DFT results

Calculations on C₂₂H₂₆CdCl₂N₆O₁₂ [No. 2] with r²SCAN+rVV10 yield an average volume of nitrogen atoms by Bader partitioning of 14.8 Å³, an average volume of hydrogen atoms by Bader partitioning of 4.5 Å³, an average volume of cadmium atoms by Bader partitioning of 14.9 Å³, an average volume of carbon atoms by Bader partitioning of 9.8 Å³, an average volume of oxygen atoms by Bader partitioning of 16.7 Å³ and an average volume of chlorine atoms by Bader partitioning of 5.4 Å³. Calculations on BiYS₃ [No. 11] with r²SCAN+rVV10 yield a second-order elastic constant C44 of 13.6 GPa, a second-order elastic constant C55 of 16.1 GPa, a second-order elastic constant C66 of 30.9 GPa, a second-order elastic constant C15 of 1.1 GPa, a second-order elastic constant C25 of -0.3 GPa and a second-order elastic constant C35 of -1.5 GPa. Calculations on the 121Sb Mössbauer spectrum of Sc2Pt2SbAs [Pm] with r²SCAN yield an average Mössbauer isomer shift (IS) referenced to InSb of 2.09 mm/s. Calculations on C26H28N6 [P-1] with r²SCAN + SOC yield a valence-band spin splitting of 0.00 meV, a spin-splitting coefficient αVB of 0.00 eV Å, a spin splitting ΔCB of 0.00 meV and a conduction band spin splitting parameter αc of 0.00 eV Å.